Calculated properties

Task: estimate the r²SCAN result for a neutral Cu-on-Ge antisite (site 1 of 2) in Ba2CuGe3 in Fmmm (24-atom cell).
Answer: D(E) averaged from about 0.4 eV below to about 0.4 eV above EF 0.422 states/eV per atom

Q: What does r²SCAN give for P substituting for As in Pb2AsI in R3m (1 in 7)?
A: The D(E) averaged from about 0.4 eV below to about 0.4 eV above EF is 0.080 states/eV per atom.

Task: estimate the r²SCAN+SOC result for AuGa₆Y in P4/mmm.
Answer: D(E) averaged from about 0.4 eV below to about 0.4 eV above EF 0.241 states/eV per atom

Q: What does PBEsol+D3(BJ) give for SeSnTe in Pnma?
A: The D(E) averaged from about 0.4 eV below to about 0.4 eV above EF is 0.249 states/eV per atom.

Q: What does WC give for Ag₄Au₇Pd in P1̄?
A: The D(E) averaged from about 0.4 eV below to about 0.4 eV above EF is 0.275 states/eV per atom.

Q: What does r²SCAN give for a Zn substitutional on Ni in NiRu₂Sc₃ in P4/mmm (1 in 4)?
A: The D(E) averaged from about 0.4 eV below to about 0.4 eV above EF is 0.472 states/eV per atom.

Q: What does GGA-PBEsol give for a neutral As-on-Ni antisite defect (4-fold site) in As₄IrNi₃Y₂ in P4̄m2 (30-atom cell)?
A: The D(E) averaged from about 0.4 eV below to about 0.4 eV above EF is 0.434 states/eV per atom.

Q: What does r²SCAN+SOC give for CaAg2 in Imma?
A: The D(E) averaged from about 0.4 eV below to about 0.4 eV above EF is 0.393 states/eV per atom.

Q: What does r²SCAN give for a neutral Ta vacancy (16-fold site) in Ta12V in R-3m (52-atom cell)?
A: The D(E) averaged from about 0.4 eV below to about 0.4 eV above EF is 0.948 states/eV per atom.

Q: What does GGA-PBEsol give for Au₉Mg₂ in C2/m?
A: The D(E) averaged from about 0.4 eV below to about 0.4 eV above EF is 0.259 states/eV per atom, the shear modulus (VRH average) is 35.48 GPa, the Young's modulus (Voigt–Reuss–Hill average) is 98.48 GPa, the Poisson's ratio νH in the Hill approximation is 0.388, the polycrystalline longitudinal elastic wave velocity vl is 3.453 km s⁻¹ and the polycrystalline shear wave velocity is 1.479 km s⁻¹.

Task: estimate the r²SCAN+SOC result for MgPt6Pd in Fm-3m.
Answer: D(E) averaged from about 0.4 eV below to about 0.4 eV above EF 0.941 states/eV per atom

Q: What does HSEsol give for Hf substituting for Y in B2 YIn in Pm-3m (1 in 16)?
A: The D(E) averaged from about 0.4 eV below to about 0.4 eV above EF is 0.479 states/eV per atom.

Task: estimate the GGA-PBEsol result for GeMnY in Pnma.
Answer: D(E) averaged from about 0.4 eV below to about 0.4 eV above EF 0.794 states/eV per atom and largest local spin magnetic moment μ_spin 3.076 Bohr magnetons

Task: estimate the HSE result for a neutral Yb vacancy in BPt₂Yb in P6₂22 (36-atom cell).
Answer: D(E) averaged from about 0.4 eV below to about 0.4 eV above EF 0.603 states/eV per atom

Task: estimate the rVV10 result for a Sn substitutional on Se (site 4 of 4) in 6R-Se₂Ta (6.25% Sn) (remark: doubtful: the cells may differ in a second way, such as a distortion that only some of them made, so their differences needn't come from the stated change).
Answer: D(E) averaged from about 0.4 eV below to about 0.4 eV above EF 0.589 states/eV per atom

Q: What does GGA-PBEsol give for a neutral Cu vacancy (site 4 of 5) in Cu₁₀MgSr in Pmmm (24-atom cell)?
A: The D(E) averaged from about 0.4 eV below to about 0.4 eV above EF is 0.345 states/eV per atom.

Q: What does HSE give for a Re substitutional on Ta in B₂Ta in P3̄m1 (1 in 18)?
A: The D(E) averaged from about 0.4 eV below to about 0.4 eV above EF is 0.291 states/eV per atom.

Task: estimate the BEEF-vdW result for GeLa₂Pd₄Sn₃ in C222.
Answer: D(E) averaged from about 0.4 eV below to about 0.4 eV above EF 0.598 states/eV per atom

Q: What does DFT-LDA give for the neutral H interstitial in BiSc₄Se₃ in Pmmm (32-atom cell)?
A: The D(E) averaged from about 0.4 eV below to about 0.4 eV above EF is 0.587 states/eV per atom.

Q: What does HSE12 give for a Ge substitutional on As in AsPd₂Te in P2₁/c (1 in 8)?
A: The D(E) averaged from about 0.4 eV below to about 0.4 eV above EF is 0.340 states/eV per atom.

Task: estimate the GGA-PBEsol result for Ba₂Ir₂O₃S in Pm.
Answer: D(E) averaged from about 0.4 eV below to about 0.4 eV above EF 0.350 states/eV per atom and highest Γ-point phonon frequency of the simulation cell 575.6 cm⁻¹

Q: What does HSE give for a Te substitutional on Se in PdSeY₂ in R3̄m (1 in 7)?
A: The D(E) averaged from about 0.4 eV below to about 0.4 eV above EF is 0.484 states/eV per atom.

Q: What does GGA-PBEsol give for a Co substitutional on Fe in L12-ordered Fe₃Pt (1 in 24)?
A: The D(E) averaged from about 0.4 eV below to about 0.4 eV above EF is 1.201 states/eV per atom, the spin polarization near the Fermi level is -25.98 %, the total magnetization of the cell is 63.98 Bohr magnetons and the largest local spin magnetic moment μ_spin is 2.666 Bohr magnetons.

Q: What does HSE give for Co substituting for Ni in Ru2Ni in Cmcm (1 in 12)?
A: The D(E) averaged from about 0.4 eV below to about 0.4 eV above EF is 0.803 states/eV per atom.

Task: estimate the r²SCAN+SOC result for GaRh₆Sc₅ in Immm.
Answer: D(E) averaged from about 0.4 eV below to about 0.4 eV above EF 0.302 states/eV per atom

Task: estimate the r²SCAN result for Ag substituting for Pd in Nb2Pd in P4/nmm (1 in 8).
Answer: D(E) averaged from about 0.4 eV below to about 0.4 eV above EF 0.789 states/eV per atom

Q: What does r²SCAN+D3(BJ)-ATM give for a neutral Te vacancy in Hf₂S₄Te₂Zr in P3̄m1 (36-atom cell)?
A: The D(E) averaged from about 0.4 eV below to about 0.4 eV above EF is 0.276 states/eV per atom.

Q: What does HSE give for Sc substituting for Y in SrYIr4 in F-43m (1 in 4)?
A: The D(E) averaged from about 0.4 eV below to about 0.4 eV above EF is 0.510 states/eV per atom.

Task: estimate the MS1 result for TiTaMoAl in P4mm.
Answer: D(E) averaged from about 0.4 eV below to about 0.4 eV above EF 0.538 states/eV per atom

Task: estimate the GGA-PBEsol result for P₄Se₃Y₈ in C2/m.
Answer: D(E) averaged from about 0.4 eV below to about 0.4 eV above EF 0.363 states/eV per atom

Q: What does r²SCAN give for Bi substituting for Ge in Fe3Ge in Fm-3m (1 in 8)?
A: The D(E) averaged from about 0.4 eV below to about 0.4 eV above EF is 0.783 states/eV per atom, the spin polarization near the Fermi level is -51.23 %, the total magnetization of the cell is 58.11 Bohr magnetons and the largest local spin magnetic moment μ_spin is 2.762 Bohr magnetons.

Task: estimate the GGA-PBEsol result for a Pb substitutional on Al (10-fold site) in Al₃Hf₂NiRh₂Ti in Amm2 (1 in 9).
Answer: D(E) averaged from about 0.4 eV below to about 0.4 eV above EF 0.484 states/eV per atom